Simulation summary

PBEsol gives TiWTaC3 (P3m1) a lattice constant a of 3.083 Å, a lattice constant c of 7.543 Å, a density of 12.00 g/cm³, a mean distance to the nearest neighbour of 2.172 Å and a shortest distance between two atoms of 2.160 Å.
PBEsol gives PtAu (11-20) (P-6m2, no. 187) (8.3 Å thick film) a mean distance to the nearest neighbour of 2.662 Å, a distance between the film's outermost nuclei of 7.062 Å and a shortest distance between two atoms of 2.583 Å.